First-principles data

* V2MoCo (#225), neutral Va_Co, 32 atoms per supercell, pure elements as reference: MACE-MPA-0 (machine-learned potential) defect formation energy 3.18 eV
* Cr2FeGaN (P4/mmm), neutral Fe-on-Cr antisite, 30-atom cell, from the pure elements: HSE06 (remark: doubtful: it includes the strain energy of another functional's geometry) defect formation energy 0.34 eV
* Nb2MoAl3N6 (#156), neutral Va_N (next to 1 Mo and 3 Nb), 48 atoms per supercell, pure elements as reference: OFR2 (remark: doubtful: it includes the strain energy of another functional's geometry) defect formation energy 1.26 eV
* Ti2WNb2C5 (R3m), neutral C vacancy (next to 6 Nb), 40-atom cell, from the pure elements: HSE06 (remark: doubtful: it includes the strain energy of another functional's geometry) defect formation energy 0.17 eV
* Nb2MoAl9 (#12), neutral Mo_Al (site 3 of 5), 36 atoms per supercell, pure elements as reference: SevenNet-l3i5 (machine-learned potential) defect formation energy 0.74 eV
* CoNi2CuAl4 (#99), neutral Va_Cu, 32 atoms per supercell, pure elements as reference: r2SCAN (remark: doubtful) defect formation energy 0.61 eV
* MnAuCu6 (#187), neutral Mn_Cu (site 1 of 2), 24 atoms per supercell, pure elements as reference: HSE06 (remark: not the ground state; doubtful: it includes the strain energy of another functional's geometry) defect formation energy 0.21 eV
* Cd6SSe2Te3 (#8), neutral Va_Cd (site 6 of 6), 36 atoms per supercell, pure elements as reference: MACE-MPA-0 (machine-learned potential) defect formation energy 1.70 eV
* H2MnSeO5 (#15), neutral Va_Mn, 36 atoms per supercell, pure elements as reference: HSE06 (remark: not the ground state; doubtful: it includes the strain energy of another functional's geometry) defect formation energy 6.16 eV
* NaAcTe2 (#166), neutral Li_i, 28 atoms per supercell, pure elements as reference: r2SCAN (remark: doubtful) defect formation energy 0.03 eV
* Nb2CN (#187), neutral N_C, 32 atoms per supercell, pure elements as reference: LAK (remark: doubtful: it includes the strain energy of another functional's geometry) defect formation energy -1.48 eV
* SrMgIrGe2 (#119), neutral Va_Ir, 25 atoms per supercell, pure elements as reference: optB88-vdW (remark: doubtful: it includes the strain energy of another functional's geometry) defect formation energy 1.06 eV
* CaYRhPd (#216), neutral Pd_Ca, 32 atoms per supercell, pure elements as reference: r2SCAN+D3(BJ) defect formation energy 0.79 eV
* La2Cu3Ga4Al (P-4m2), neutral Cu vacancy (4-fold site), 30-atom cell, from the pure elements: HSE06 (remark: doubtful: it includes the strain energy of another functional's geometry) defect formation energy 1.33 eV
* VRuFePt (#47), neutral Va_V, 32 atoms per supercell, pure elements as reference: r2SCAN+rVV10 (remark: doubtful: it includes the strain energy of another functional's geometry) defect formation energy 3.06 eV
* Sr3Zn8Ga3 (#12), neutral B_i, 28 atoms per supercell, pure elements as reference: r2SCAN+SOC (remark: doubtful: it includes the strain energy of another functional's geometry) defect formation energy 0.30 eV
* Cd6ZnS7 (I-4m2), neutral Zn-on-Cd antisite (site 1 of 3), 28-atom cell, from the pure elements: r2SCAN+D3(BJ)-ATM defect formation energy -0.27 eV
* HfTiGe2O8 (#3), neutral H_i, 24 atoms per supercell, pure elements as reference: SCAN+rVV10 (remark: doubtful: it includes the strain energy of another functional's geometry) defect formation energy 1.11 eV
* Sr2PtPd3Si4 (#21), neutral Va_Pd (4-fold site), 30 atoms per supercell, pure elements as reference: MACE-MPA-0 (machine-learned potential) defect formation energy 1.80 eV
* Ba2Ag4BiAs3 (#115), neutral Bi_As (5-fold site), 30 atoms per supercell, pure elements as reference: HSE06 (remark: doubtful: it includes the strain energy of another functional's geometry) defect formation energy 0.53 eV
* BaOsO3 (Pm-3m), neutral Os vacancy, 35-atom cell, from the pure elements: rMS-RPBEl (remark: doubtful: it includes the strain energy of another functional's geometry) defect formation energy -2.87 eV
* HfTiGe (#129), neutral O_i, 24 atoms per supercell, pure elements as reference: r2SCAN defect formation energy -4.59 eV
* W3MoRu12 (#25), neutral Va_Ru (site 2 of 8), 32 atoms per supercell, pure elements as reference: r2SCAN defect formation energy 2.74 eV
* Hf2MoGa5 (#139), neutral N_i, 32 atoms per supercell, pure elements as reference: HSE06 (remark: doubtful: it includes the strain energy of another functional's geometry) defect formation energy 0.49 eV